DFT results

clean (110) surface of molybdenum, inhibitor layer of 1-hexyne (bound by BuCCH → C6H9* + ½ H2), slab cell with a surface area of 1.54 nm² | optB88-vdW//r²SCAN+rVV10 (remark: r2SCAN+rVV10 missed its lab check on layers' densities and losses) | stepwise reaction energy per added molecule for a coverage increase from 0 to 0.7 molecules/nm²: -3.56 eV | stepwise reaction energy per added molecule for a coverage increase from 0.7 to 1.3 molecules/nm²: -3.64 eV | stepwise reaction energy per added molecule for a coverage increase from 1.3 to 2 molecules/nm²: -3.55 eV | stepwise reaction energy per added molecule for a coverage increase from 2 to 2.6 molecules/nm²: -3.49 eV | stepwise reaction energy per added molecule for a coverage increase from 2.6 to 3.3 molecules/nm²: -3.27 eV | stepwise reaction energy per added molecule for a coverage increase from 3.3 to 3.9 molecules/nm²: -3.15 eV
RuAl (space group Pm-3m), Mo occupying the Ru site at the (110) glide plane, sheared to the top of the [001] slip barrier, | PBEsol on r²SCAN geometries (remark: not checked against measurements; the straight path's top, though a path that relaxes sideways is lower) | E_seg at the site nearest the fault plane, negative for binding: -0.421 eV
the gas-phase dissociation AlMe2(dmae) → AlMe(dmae) + CH3, dmae: 2-dimethylaminoethoxo | ωB97M-V//ωB97X-D3(BJ) (remark: not checked against measurements) | bond dissociation energy (BDE) at 0 K: 3.85 eV
reaction Ti(CH3CH(CH3)O)4(NH3)* → Ti(CH3CH(CH3)O)4(NH2)* + H* on N/Ti-terminated TiN(100) | harmonic transition-state theory on r²SCAN+rVV10//rev-vdW-DF2 (remark: the same calculation in rev-vdW-DF2 missed its lab check on barriers; the barrier may be too low, as DFT didn't follow the whole path) | log10(k1/s⁻¹), forward step, T = 200 °C: -11.0 | log10(k1/s⁻¹), forward step, T = 300 °C: -6.7 | log10(k1/s⁻¹), forward step, T = 400 °C: -3.7 | log10 of the reverse rate constant in s⁻¹ at 300 °C, per site at unit coverages: -10.0
aqueous-phase conversion of [CrF5(H2O)]²⁻ to [CrF6]³⁻ by uptake of F⁻ and loss of H2O | ωB97M-V/SMD//B3LYP-D4 with no outer waters (remark: this method missed its lab check; the method's mean absolute error on like measurements is 8.1 log units) | lg K for complex formation at 25 °C: 6.9 | standard molar Gibbs energy of reaction at 25 °C: -39.6 kJ mol⁻¹
Pd5GaP (space group P4/mmm), crystal structure from r2SCAN | r²SCAN + Boltzmann transport with a constant mean free path (remark: this method missed its lab check; the lattice has imaginary phonons at 295 K in one or more functionals; the mean Hall coefficient's sign depends on the scattering that is assumed; the bands' parts of the mean Hall coefficient nearly cancel, so unequal scattering could change even its sign) | normal Hall coefficient at 295 K (low field along a, negative for n-type conduction): -3.36 ×10⁻¹⁰ m³/C | ordinary weak-field Hall coefficient at 295 K with the field along the c axis (negative for electron-like carriers): -1.39 ×10⁻¹⁰ m³/C | directional mean of the ordinary Hall coefficient for ωcτ ≪ 1 at 295 K (RH < 0 for electrons): -2.70 ×10⁻¹⁰ m³/C
supported Pt_3 cluster on 1L HfS2 (1T polytype), minimum-energy geometry found, adsorbate–surface reaction allowed | rev-vdW-DF2 (remark: the same calculation in r2SCAN+rVV10 missed its lab check; it reacts with the surface, and a lower structure may well be missing) | binding energy per atom relative to isolated adatoms (positive = bound): 0.23 eV | per-atom energy with the bulk metal as zero: 1.06 eV
monoclinic ZrO2 (space group P21/c), N-for-O substitution paired with a N-for-O substitution, q = +4, 3-coordinate O site, point group C1 | RPBE at r²SCAN's lattice | bond length r(N–N) in the defect center: 1.127 Å
non-crystalline Ga2O3, Ga atom (bonded to 4 O; 3.59 Å from the defect) at an O vacancy holding two H (charge +2; as one H on metal and a hydroxyl; the missing O was bonded to 4 Ga; nearest metals Ga at 1.8 Å, Ga at 2.1 Å, Ga at 2.2 Å, Ga at 2.4 Å and Ga at 3.3 Å) | r2SCAN meta-GGA (remark: not checked against measurements; a learned potential made the glass; without the cell's charged background, about 0.2 eV higher per unit of positive charge; with the core hole its sign may differ) | initial-state Ga 1s core-level binding energy shift relative to the Ga average in the defect-free film: 0.18 eV | change in the atom's initial-state Ga 1s binding energy on introducing the defect: -0.08 eV
an extra N atom in amorphous Ti37Al27C36, in one cell, at the most stable site, with nearby atoms Al 1.93, Ti 2.08, Ti 2.10, Ti 2.17, Ti 2.24, Ti 2.25 Å away, without zero-point energy | r2SCAN meta-GGA (remark: not checked against measurements; a learned potential made the glass) | absorption energy per atom at the most stable site relative to N2 gas: -2.62 eV
ionizing electron–GaCl2(OH) collision producing GaCl2 + OH⁺ + 2e in the gas phase | CCSD(T)//ωB97X-D3(BJ) (remark: not checked against measurements) | 0 K thermochemical threshold energy: 17.27 eV
clean Si(100)-p(2×2) surface with asymmetric dimers, Cl atom (in ClSi; bonded to Si) of reacted SiCl2 (split into ClSi (on Si) and Cl (on Si)), coverage 0.85 × 10¹⁴ cm⁻² | r²SCAN on r²SCAN+rVV10 geometries (remark: other products may be lower) | Bader charge on Cl in the ground state: -0.75 e | atoms-in-molecules (AIM) charge on Cl with the core vacancy present and its charge counted: -0.05 e | gain in QTAIM electron population of the adsorbate due to the core hole (exaggerates the charge transfer): 0.58
clean Ge(001)-2×1, band of the rock of SiH2 bonded to Ge and Si (mixed with the rock of SiH3 bonded to Si; one mode per cell) at the reacting site after the step Si2H6(g) → Si2H5* + H* (at neighbouring atoms of two dimers in one row (bare Ge and bare Ge)), 2.6 nm² cell | r²SCAN+rVV10 (remark: not checked against measurements; this method's intensities are noisy on Si and Ge, and weak ones by twofold or more; the product may have lower forms) | per-cell infrared absorption intensity for light polarized normal to the surface: 0.1 km/mol
precursor complex in the gas-phase ligand metathesis of MoO2Cl2 with AlH(CH3)2 giving MoH(O)2Cl and Al(CH3)2Cl, spin singlet | ωB97X-D3(BJ) | Mo-Cl bond length (bond that breaks during the reaction): 2.24 Å | Mo-Cl Mayer bond order (bond broken by the reaction): 1.08 | Al-H bond length (bond that breaks during the reaction): 1.69 Å | Al-H Mayer bond order (bond broken by the reaction): 0.52 | Mo–H distance (bond formed in the reaction): 2.08 Å | Mo–H Mayer BO (bond made in the reaction): 0.40
amorphous TiO2 with 4.1 OH per nm², bis(ethylcyclopentadienyl)ruthenium adsorbed on a full inhibitor layer of (dimethylamino)trimethylsilane (bound by SiMe3(NMe2) + H* → SiC3H9* + C2H7N; 3.4 per nm²), 1.46 nm² cell | rev-vdW-DF2//r²SCAN+rVV10 (remark: not checked against measurements; one patch of a glass that a learned potential made) | molecular adsorption energy (negative if bound): -0.66 eV
a-In-Ga-O (In:Ga = 2:1) containing an H_i defect, 180-atom model no. 4 | HSE06 + transition-state theory with r²SCAN prefactors (remark: a learned potential made the glass; the activation energy is too high, to judge by measurements) | common logarithm of the defect's diffusion coefficient in cm² s⁻¹, charge state +1, 100 °C: -18.1 | common logarithm of the defect's diffusion coefficient in cm² s⁻¹, charge state +1, 200 °C: -14.7 | common logarithm of the defect's diffusion coefficient in cm² s⁻¹, charge state +1, 300 °C: -12.5 | common logarithm of the defect's diffusion coefficient in cm² s⁻¹, charge state +1, 400 °C: -10.9
YPt2Si2 (space group I4/mmm), crystal structure from r2SCAN | r²SCAN + Boltzmann transport with a constant mean free path (remark: this method missed its lab check) | apparent charge-carrier density from the modulus of the mean Hall constant at 295 K: 6.20 ×10²² cm⁻³ | 295 K Hall mobility per nm of MFP: 0.897 cm² V⁻¹ s⁻¹
NiSi2(223) surface, fluorite-type, no reconstruction, stepped surface with (111) terraces ending in a full Si-Ni-Si layer, edge termination ranked second in stability by PBEsol at the midpoint of the chemical potential range, minimum coordination number 5 (on Si), 1 extra Si atom per period with respect to the crystal and its terraces | LDA on rescaled PBEsol geometries (remark: not checked against measurements) | surface energy γ (chemical potentials midway between the pure elements' limits): 1.5 J/m²
gas-phase reaction Ir(EtCp)(chd) → Ir(CH3)(chd) + cyclo[C(CH2)CHCHCHCH], chd: 1,3-cyclohexadiene | optB88-vdW//PBE0-D3(BJ) (remark: not checked against measurements) | 298 K enthalpy of reaction: 286.7 kJ mol⁻¹
HF2⁻ attack on GeH(SiH3)(OH)–H (molecular model of SiGe) in water with rupture of the Ge–H bond, extra explicit waters: 3, etchant: 1 M, mechanism: associative | ωB97M-V/SMD//B3LYP-D4 (remark: this method missed its lab check; ωB97M-V's barriers for Ge and SiGe are far above those from measured etch rates) | free energy of activation ΔG_act (25 °C, max. rise from reactants or any prior minimum): 115.3 kJ mol⁻¹ | decadic logarithm of the Eyring–Polanyi rate per bond in s⁻¹ at 25 °C with etchant at 1 mol dm⁻³: -7.4 | base-10 logarithm of the second-order rate constant per bond in L/(mol·s) from the Eyring equation at 25 °C and infinite dilution: -7.4
gas-phase formation of Al(CH3)Cl2 and CH4 from Al(CH3)2Cl and HCl by protonolysis | transition-state theory with Eckart tunneling on ωB97M-V//ωB97X-D3(BJ) (remark: this method missed its lab check on rates) | decadic logarithm of the fraction of reactive collisions in the infinite-pressure limit at 100 °C: -5.4 | decadic logarithm of the fraction of reactive collisions in the infinite-pressure limit at 200 °C: -5.1 | decadic logarithm of the fraction of reactive collisions in the infinite-pressure limit at 300 °C: -4.8 | decadic logarithm of the fraction of reactive collisions in the infinite-pressure limit at 400 °C: -4.6
an isolated pair of neutral C and Ar atoms, lowest electronic state found, spin-unrestricted | scalar-relativistic r²SCAN | twice the total spin projection (2S_z) at 2.4 Å: 2
amorphous In-Zn mixed oxide with a molar In-to-Zn ratio of 1:1, Zn atom (bonded to 4 O and 1 H; to 4 O without the defect; 2.01 Å from the defect) at interstitial H (charge -1; as H on metal; nearest metals Zn at 1.8 Å, In at 1.9 Å, Zn at 2.0 Å, Zn at 3.0 Å and In at 3.1 Å) | HSE06 on r²SCAN geometries (remark: such values missed their lab check; a learned potential made the glass; it may ionize in a larger cell; usually not the lowest form at this charge) | ⁶⁷Zn quadrupolar coupling constant C_Q: -7.6 MHz
amorphous In-Ga-Zn oxide (In:Ga:Zn = 2:3:1), O atom (bonded to 2 In, 1 Ga and 1 Zn; 3.24 Å from the defect) at an O vacancy holding two H (charge +2; as one H on metal and a hydroxyl; the missing O was bonded to 1 In and 2 Ga; nearest metals Ga at 2.0 Å, In at 2.0 Å, Ga at 2.5 Å, Zn at 3.5 Å and Ga at 3.5 Å) | r2SCAN meta-GGA (remark: not checked against measurements; a learned potential made the glass; without the cell's charged background, about 0.2 eV higher per unit of positive charge; with the core hole its sign may differ) | initial-state O 1s core-level binding energy shift relative to the O average in the defect-free film: -0.15 eV | change in the atom's initial-state O 1s binding energy on introducing the defect: 0.18 eV
the reaction SiH2OC(CH3)(CHC(CH3)(O))* → acac* + SiH2* on Ir(111), acac: acetylacetonate | harmonic transition-state theory on rev-vdW-DF2 (remark: this method missed its lab check on barriers; only an estimate, as no saddle converged; further bonds break past the saddle) | log10 of the reverse rate constant in s⁻¹ at 300 °C, per site at unit coverages: 13.1
Si0.5Ge0.5(100)-(2×1), with one H on each dimer atom, etch step (*Ge)(*GeH)(*Si)SiF + HF(g) + H2O(g) → (*Ge)(*Si)SiF2 + *GeH2 + H2O(g) (HF breaking the Si-Ge dimer bond, with H2O as the proton's relay), initial first coordination shell of one Si: F, Si, Ge and Ge at 1.61, 2.36, 2.39 and 2.45 Å respectively, in-plane cell area 1.22 nm² | r²SCAN+rVV10 (remark: this method missed its lab check on barriers; a higher saddle may lie on the way; a lower path may exist; one random arrangement of the alloy; the saddle covers only a later part of the step) | activation energy Ea, referenced to the adsorbed state: 0.83 eV | ETS relative to the separated reactants: -0.07 eV
β-Si3N4 (space group P63/m), Hg on Si's site, in its lowest form at each charge | r2SCAN meta-GGA (remark: the supercell may bias an open shell's anisotropy; not checked against measurements) | lowest eigenvalue of the elastic dipole tensor in charge state -1, with the Fermi level at the VBM (positive for lattice expansion): 18.0 eV | middle eigenvalue of the elastic dipole tensor, charge state -1, EF at the valence band maximum (positive for lattice expansion): 28.7 eV | largest principal value of the elastic dipole tensor in charge state -1 with the Fermi level at the VBM (positive for lattice expansion): 28.9 eV
gas-phase ion-pair formation e⁻ + Ti(NHMe)(OMe)3 → Ti(NHMe)(OMe)2⁺ + OCH3⁻ + e⁻ | PBE0-D3(BJ)//ωB97X-D3(BJ) (remark: not checked against measurements) | 0 K thermochemical threshold energy: 8.83 eV
Si2N2O (space group Cmc21), O monovacancy, lowest formation energy configuration for each q | DD-r²SCAN (remark: not checked against measurements) | charge-state transition level (2+/0) referenced to the VBM: 2.17 eV | pressure dependence of the (+2/0) level above EV, d(ET − EV)/dP: -38 meV/GPa | pressure coefficient of EC − ε(+2/0): 102 meV/GPa
a-In-Ga-O (In:Ga = 1:2) containing an H_i defect, 180-atom model no. 1 | HSE06 (relaxed in HSE06) + transition-state theory with r²SCAN prefactors (remark: a learned potential made the glass; the activation energy is too high, to judge by measurements; the highest saddle's energy is only estimated) | Arrhenius activation energy of the defect diffusivity (q = +1, 100–400 °C): 1.44 eV | log10 of the diffusion prefactor in cm²/s (charge +1, 100 to 400 °C): -1.1
BN (space group F-43m), Al migration by the vacancy mechanism, path: the lowest for long-range travel, on B's site, paired with a vacancy of B, charge -3 | DFT (PBEsol) (remark: a rival form or path lies close; not checked against measurements) | migration volume (positive if pressure raises the barrier): 0.3 Å³ | strain derivative of the migration barrier for biaxial strain in the (001) plane (tensile positive), minimum over orientations: -112 meV/% | strain derivative of the migration barrier for biaxial strain in the (001) plane (tensile positive), maximum over orientations: 178 meV/% | min. dE_m/dε over orientations (uniaxial stress ∥ [110], tensile ε > 0): -86 meV/% | largest (most positive) strain coefficient of the migration energy among orientations, under uniaxial tension along [110]: 102 meV/%
methylated amorphous SiO2 (a model of SiOCH), with 2.8 Si-CH3 and 1.4 OH per nm², N,N-dimethylaniline adsorbed, 1.45 nm² cell | r²SCAN+rVV10 (remark: one patch of a glass that a learned potential made; the slab may have a lower form) | d_min(N_molecule–H_surface): 1.85 Å | adsorbate net charge from Bader analysis: 0.07 e